First-principles data

At the r²SCAN+rVV10 level, Al/P co-doped tetragonal HfO₂ (P42/nmc) with 3.12% Al and 3.12% P on the cation sites (0 GPa, Hf₃₀AlPO₆₄ quasirandom supercell, single configuration) (remark: the tetragonal cell is distorted, and is tetragonal only on average) shows a density of 10.159 g/cm³ and an effective polar phonon frequency of 219 cm-1.
According to RPBE//rev-vdW-DF2, the reaction Si2Cl6* → 2 SiCl3* on Si-terminated Mo3Si(110) precovered with 3.0 N(CH3)2 per nm² (1.35 nm² cell) (remark: the layer rearranges into a higher form than its reference, and a lower one may exist; no saddle was found on the path; the reactant is unbound in this method, so this means little) has an energy of the proposed path's top above the adsorbed reactant of 3.22 eV.
According to r²SCAN+rVV10, Sn(NMe2)4 adsorbed on a free monolayer of WSe2 (coverage 0.66 × 10¹⁴ cm⁻², molecular state) (remark: not checked against measurements) has an adsorption energy (negative if bound) of -0.72 eV.
At the optB88-vdW//rev-vdW-DF2 level, Cu(P(CH3)3) adsorbed on Al-terminated θ-CuAl2(001) precovered with 10.9 Al per nm² (cell cross-section 1.83 nm^2) (remark: the same calculation in rev-vdW-DF2 missed its lab check on clean surfaces; the clean surface's cell may differ in width) shows a change in adsorption energy from the clean surface (positive if weaker) of -0.44 eV.
According to r²SCAN on r²SCAN+rVV10 geometries, a surface Al atom (bonded to 6 Ni and 4 Al, and to O of the adsorbate; 0.1 Å above the adsorbate-free surface's top heavy atom) beside intact adsorbed phenol on NiAl(110) (clean surface) (coverage 1.08 × 10¹⁴ cm⁻²) has a Bader charge of Al (ground state) of 1.68 e and a Bader charge of Al (with the core hole, counting its charge) of 0.20 e.
According to a collision-limit estimate on CCSD(T)//PBE0-D3(BJ), the gas-phase reaction Hf(hmds)(OMe)3 → Hf(OMe)3 + hmds (hmds: bis(trimethylsilyl)amido) (remark: not checked against measurements) has a log10 of an upper bound on the high-pressure rate constant in s⁻¹ (200 °C) of -31.5, a log10 of an upper bound on the high-pressure rate constant in s⁻¹ (300 °C) of -22.3 and a log10 of an upper bound on the high-pressure rate constant in s⁻¹ (400 °C) of -15.8.
According to HSE06, a Si vacancy with added 4 H near the interface of SiO2 on the polar faces of 4H-SiC (interface 1 (SiO₂ on the silicon face, (0001), of 4H-SiC), 0.7 Å into the 4H-SiC) (remark: one site in one model) has a net spin moment (charge state 0) of 0.00 μB.
At the r²SCAN on HSE06 geometries level, the Beᵢ–Fe_Ga complex in GaN (charge +1, spin 2, about Cs symmetry, nucleus: Ga with 4 N at 1.92 to 1.96 Å, 2.98 Å from the atom with the most spin, mean of 2 alike) shows a quadrupole coupling eQVzz/h of ⁶⁹Ga of 6.04 MHz and a net spin on the atom (in its Voronoi cell) of 0.010 electrons.
According to r²SCAN+rVV10, the ligand transfer F* + B(CH3)3 → CH3* + BF(CH3)2, which hands CH3 to a top Si atom (originally bonded to 3 O and 1 F) on α-cristobalite SiO₂(101) slab with a surface concentration of 4.9 F atoms per nm² (1.63 nm^2 surface supercell) has a Bader charge of the reacting Si atom at the transition state of 3.31 e, a Bader charge of the reacting F atom at the transition state of -0.89 e, a Bader charge of the reacting B atom at the transition state of 2.09 e and a Bader charge of the reacting C atom at the transition state of -0.85 e.
According to r²SCAN, a Ga atom (bonded to 4 O; 3.78 Å from the defect) at an O vacancy (charge +2; the missing O was bonded to 3 Ga; nearest metals Ga at 2.0 Å, Ga at 2.5 Å, Ga at 3.1 Å, Ga at 3.5 Å and Ga at 3.5 Å) in amorphous Ga-Zn oxide (Ga:Zn = 2:1) (remark: such values missed their lab check; a learned potential made the glass) has a quadrupole coupling C_Q of ⁷¹Ga of 17.5 MHz and a field-gradient asymmetry η of 0.52.
According to r²SCAN, the Oᵢ–P_Ge complex in zinc-blende SiGe (an ordered alloy, charge +1, Cs symmetry, local vibrational mode: the highest of 7, mainly a stretch of Si-O) has an isotope shift of the harmonic wavenumber (¹⁸O in place of ¹⁶O at the defect's O) of -44.3 cm-1 and an isotope shift of the harmonic wavenumber (³⁰Si in place of ²⁸Si at a Si 1.60 Å from the defect's O) of -7.9 cm-1.
According to HSE06, the Pd_Ga defect in GaAs (charge -1, spin 1, about C3v symmetry, nucleus: Ga with 4 As at 2.45 to 2.47 Å, 3.95 Å from the atom with the most spin, mean of 6 alike) (remark: the ground state is unsure; sensitive to the k-mesh) has a net spin on the atom (in its Voronoi cell) of 0.024 electrons, a net s spin on the atom (in its PAW sphere) of 0.003 electrons, a net p spin on the atom (in its PAW sphere) of 0.009 electrons and a net d spin on the atom (in its PAW sphere) of 0.007 electrons.